Simulation summary

compound, symmetry, case, method, remark, average electron effective mass [m_0], lab value
tetragonal BiLi6As, "P4/mmm, tetragonal", -, r2SCAN meta-GGA, -, 0.34, -
rhombohedral Li9P2N, "R-3m, rhombohedral", -3% biaxial strain in the (10-10) plane, optB86b-vdW, -, 0.36, -
tetragonal SnSrN2, "P4/nmm, tetragonal", at 20 GPa, DFT (PBEsol), -, 0.38, -
trigonal Zn3CdS4, "P3m1, trigonal", -1.2% uniaxial strain along [1-100], DFT (PBEsol), -, 0.16, -
trigonal Zr2Hf2S3Se5, "P3m1, trigonal", +1% biaxial strain in the (0001) plane, PBE+D3(BJ), doubtful: the gap is so narrow that the bands may be inverted, 0.47, -
tetragonal AlSc2InN4, "P-4m2, tetragonal", -, r2SCAN meta-GGA, -, 0.32, -
orthorhombic Ti3HfO8, "Cmmm, orthorhombic", +0.75% biaxial strain in the (010) plane, DFT (PBE), doubtful, 1.08, -
Ag4AlVO6, F222, -, DFT (PBE), doubtful: the gap is so narrow that the bands may be inverted, 1.00, -
B1 KBr, -, -, optB88-vdW, -, 0.38, "electron mass = 0.7 m_e (polaron, cyclotron resonance)"
Ba2SrTi3O9, Cm, +1% biaxial strain in the (001) plane, PBE+U, -, 0.70, -
monoclinic InTeI, "P21/c, monoclinic", on the lattice of AuTeI, r2SCAN+D3(BJ), -, 0.70, -
orthorhombic ZrGe2O6, "C222, orthorhombic", -, DFT (PBE), -, 0.89, -
monoclinic Ta2AlLaO8, "P2, monoclinic", -, DFT (PBE), doubtful, 2.84, -
YAlO3, R-3c, -, DFT (PBEsol), -, 1.06, -
GaAlAsP, I212121, -, DFT (PBEsol), doubtful, 0.16, -
HfSi6C7, R3m, -, DFT (PBE), -, 1.20, -